Computed values

Within ωB97M-V//ωB97X-D3(BJ), e + TaF<sub>2</sub>Cl<sub>3</sub> → F + TaFCl<sub>3</sub>+ + 2e (dissociative ionization, gas phase) (remark: not checked against measurements) is found to have a thermochemical threshold at 0 K of 12.84 eV.
An O atom (bonded to 1 Ga and 2 Zn; 2.78 Å from the defect) at interstitial H (charge -1; as H on metal; nearest metals Zn at 1.7 Å, In at 2.0 Å, Ga at 2.4 Å, Zn at 3.0 Å and Ga at 3.1 Å) in amorphous InGaZnO4 (cooled at 3 K/ps) was studied in LAK on r²SCAN geometries (remark: such values missed their lab check; a learned potential made the glass; usually not the lowest form at this charge), where its NQCC C_Q for ¹⁷O equals 3.47 MHz.
the gas-phase insertion SiCl(CH3)3 + SiCl2 → CH3Si(CH3)2SiCl3 was studied in CCSD(T)//ωB97X-D3(BJ), where its enthalpy change from reactants to products at 298 K equals -130.3 kJ/mol.
Within ωB97X-D3(BJ), gaseous Si(O)HBr (name: bromohydridooxosilicon) is found to have a Si Hirshfeld charge of 0.51 e, an O Hirshfeld charge of -0.45 e, a H Hirshfeld charge of -0.03 e and a Br Hirshfeld charge of -0.03 e.
the second transition state in the aqueous cleavage of the Si-O bond of Si(OH)2F-OSiH3 (a cluster model of SiO2) by HO2⁻ (keeping its O-O bond) (3 further explicit waters, etchant at 1 mol/L, associative path; at this point: Si-O breaks) was studied in ωB97M-V/SMD//B3LYP-D4, where its Si-O Wiberg bond order (bond to the leaving group) equals 0.18, its IAO-derived charge of the silicon center equals 1.93 e and its IAO charge q(O) of the leaving atom equals -1.02 e.
Within B3LYP-D4/C-PCM with no outer waters, the monoanion [NbOF<sub>3</sub>(OH)(H<sub>2</sub>O)]⁻ in water solution (dist. oct., spin mult. 1) is found to have a shortest Nb–F bond distance of 1.965 angstrom, a longest Nb–F bond length of 1.977 angstrom, a bond length R(Nb–O<sub>oxo</sub>) of 1.739 angstrom, a bond distance between niobium and the hydroxyl oxygen of 1.962 angstrom and a niobium–water bond length of 2.488 angstrom.
Tricarbonyl(cycloheptatriene)molybdenum adsorbed on a full inhibitor layer of acetylacetone (enol) (bound by Hacac + NH2* → C5H7O2* + NH3; 3.4 per nm²) on amorphous Si<sub>3</sub>N<sub>4</sub> with surface densities of 4.3 NH<sub>2</sub> and 4.3 NH per nm² (lateral cell area: 1.16 nm²) was studied in rev-vdW-DF2//r²SCAN+rVV10 (remark: not checked against measurements; one patch of a glass that a learned potential made; the slab has a lower form), where its molecular adsorption energy, E(surface + molecule) − E(surface) − E(molecule) equals -0.58 eV.
Within r²SCAN+rVV10, an unsupported 3-cation-layer slab model of the rutile (P42/mnm) TiO<sub>2</sub> (100) surface (unpassivated) (remark: not checked against measurements; the k-mesh can miss a band edge) is found to have an IP (average of both sides) of 8.11 eV, an electron affinity χ (two-surface average) of 5.56 eV and a calculated band gap E<sub>g</sub> (counting any surface states) of 2.55 eV.
Ir(C<sub>2</sub>H<sub>4</sub>)<sub>2</sub>* dissociation into Ir(C<sub>2</sub>H<sub>4</sub>)* and C<sub>2</sub>H<sub>4</sub>* on Ir(111) was studied in rev-vdW-DF2 (remark: this method puts whole depositions too far uphill), where its surface reaction energy ΔE, each adsorbate in its own cell equals -0.24 eV.
Within rev-vdW-DF2, a bilayer of α-In2Se3 (fourfold side down) on α-In2Se3 (fourfold side up) in AcBbA AbBcA stacking (under -2% biaxial strain, stacking listed bottom to top, anions in uppercase) (remark: not checked against measurements; a layer's own planes slip at some shifts, so it may keep its form only by symmetry; sensitive to the choice of valence shells) is found to have an E − E(AcBbA BcCaB) of 84.26 meV per unit cell and an interlayer gap Δz between the interfacial atomic planes of 3.786 angstrom.
Within r2SCAN meta-GGA, a near-interface C dangling bond with three Si neighbours in SiO<sub>2</sub> on the polar 4H-SiC surfaces (0.8 Å into the 4H-SiC from interface 2, the C face, (000-1), of 4H-SiC against SiO2, total charge 0, reaction: among the atoms of C• + HCl, a step that breaks Cl-H and forms Si-Cl and O-H) (remark: one path at one site in one model; a more direct path may be much lower; not checked against measurements) is found to have an E<sub>a</sub> (forward) of 1.61 eV and an activation energy for the reverse reaction, E<sub>a</sub>,r of 0.31 eV.
The band of the O-H stretch of weakly hydrogen-bonded OH bonded to Si (one mode per cell) on (101) face of α-cristobalite SiO<sub>2</sub> bearing 2.4 –OSi(CH3)3 and 2.4 –OH groups per square nanometer (lateral cell size 1.6 nm²) was studied in r²SCAN+rVV10 (remark: such values missed their lab check in r2SCAN+rVV10; one of several forms of this termination; rough for a hydrogen-bonded group), where its ν<sub>anh</sub> (Morse estimate) equals 3605 cm^-1.
the isolated neutral Mo–Ir diatomic system (state: lowest found, energy reference: free atoms) was studied in scalar-relativistic CCSD(T) (remark: not checked against measurements), where its V(r = 0.4 Å) equals 7412.0 eV, its V(r = 0.45 Å) equals 5163.8 eV, its V(r = 0.5 Å) equals 3648.5 eV, its V(r = 0.6 Å) equals 1963.5 eV, its V(r = 0.7 Å) equals 1130.7 eV and its V(r = 0.8 Å) equals 663.4 eV.
Si<sub>N</sub> in zinc-blende BN (q = -1, without phonon-carrier scattering) was studied in HSE06 (partly with r²SCAN force constants) + T-matrix and Boltzmann transport (remark: the same calculation in r2SCAN missed its lab check on dopants that give free carriers; the defect's scattering is probably a little low), where its phononic thermal conductivity at 300 K with 1 × 10¹⁷ defects per cubic centimeter equals 903 W/(m·K), its phonon thermal conductivity at 300 K and a defect density of 1 × 10¹⁸ cm⁻³ equals 890 W/(m·K), its 300 K lattice thermal conductivity at a defect density of 1E19 cm-3 equals 796 W/(m·K), its k<sub>ph</sub> (300 K, defect conc. 1e20 cm⁻³) equals 519 W/(m·K) and its lattice thermal conductivity at 300 K for a defect concentration of 1 × 10²¹ cm⁻³ equals 242 W/(m·K).
An O atom (bonded to 2 Ga; to 1 In and 2 Ga without the defect; 2.58 Å from the defect) at an O vacancy holding one H (charge -1; as H on metal; the missing O was bonded to 1 In, 1 Ga and 1 Zn; nearest metals In at 2.2 Å, In at 2.6 Å, Ga at 3.3 Å, Zn at 3.6 Å and Ga at 3.8 Å) in amorphous In-Ga-Zn-O (In:Ga:Zn = 2:1:1) was studied in r2SCAN meta-GGA (remark: not checked against measurements; a learned potential made the glass; it may ionize in a larger cell; metals trap two of the electrons, and in HSE06 such forms are almost never as stable as charge +1; includes a lasting rearrangement of the glass; without the cell's charged background, about 0.2 eV higher per unit of positive charge; with the core hole its sign may differ), where its initial-state O 1s binding energy relative to the average for oxygen in the defect-free film equals -0.90 eV and its O 1s binding energy shift in the initial-state approximation, relative to the same atom without the defect equals -0.77 eV.
Within r²SCAN+rVV10, one He atom in Al<sub>2</sub>SiO<sub>5</sub> glass (lowest-energy interstitial site of one cell, centre 2.55 Å from the nearest pristine host atom, shortest contact with the host He···O 2.58 Å, static configuration) (remark: a learned potential made the glass) is found to have a He Bader charge of -0.02 e, a maximum displacement magnitude among the glass matrix atoms of 0.03 angstrom and a deformation energy of the glass of 0.00 eV.